Simulation summary

Task: estimate the HSE06 hybrid DFT result for interstitial H near the interface of Al2O3 on As-terminated In0.5Ga0.5As(001) (9.2 Å into the In0.5Ga0.5As from interface 1, the upper As-terminated (001) face of In0.5Ga0.5As against Al2O3, bonded to 1 As + 1 In at charge +1, bonded to 1 Ga at charge -1) (remark: one site in one model; shallow levels aren't counted).
Answer: stable charge across the gap of In0.5Ga0.5As 1 e